DFT results

O7Pb2Si2 [C2] by HSE06 → computed band gap 2.13 eV
KO16Pb14Ru [P4mm] by HSE06 → computed band gap 2.37 eV
O5PSb [C2/c] by HSE06 → computed band gap 4.84 eV
Al4Sb2Te2Se [Cc] by HSE06 → computed band gap 2.29 eV
CaCd2FHHg2O5 [C2/m] by G0W0 with spin-orbit coupling → computed band gap 2.80 eV
srebrodolskite (dicalcium ferrite) by r2SCAN+U → computed band gap 2.21 eV
H6MgNa2Ru [Fm-3m] by HSE06 → computed band gap 2.71 eV
strontium zirconium oxide [R-3] by HSE06 → computed band gap 6.33 eV
BiGaO4 [P2/c] by HSE06 → computed band gap 1.11 eV
BaN6Zr4 [Cmcm] by HSE06 → computed band gap 1.26 eV
AlAs8In7 [C2] by HSE06 → computed band gap 0.71 eV
Cu4Mg3MoO8 [R-3m] by HSE06 → computed band gap 1.13 eV
Al5As3S3 [Pmc21] by HSE06 → computed band gap 3.19 eV
H8K2Zn3 [P4bm] by HSE06 → computed band gap 3.59 eV
LaNaO4Si [Pnma] by HSE06 → computed band gap 6.07 eV
GeSSeSn [Pmc21] by HSE06 → computed band gap 1.27 eV
Ca3Zn3W2O12 [Ia-3d] by HSE06 → computed band gap 4.42 eV
Na5O5Sb [C2/c] by r²SCAN → computed band gap 2.29 eV
BeGe [P213] by r²SCAN → computed band gap 0.00 eV
CuKNdO6W [P21/m] by HSE06 (remark: 4f levels left out) → computed band gap 3.84 eV
AgBeCuSiTe4 [I-4] by HSE06 → computed band gap 0.82 eV
Hf5In5Ru8 [Cmmm] by r²SCAN → computed band gap 0.00 eV
IrO40SbSn14Ti4 [P-1] by r2SCANh → computed band gap 1.71 eV
Al7InSb8 [C2] by HSE06 with spin-orbit coupling → computed band gap 1.52 eV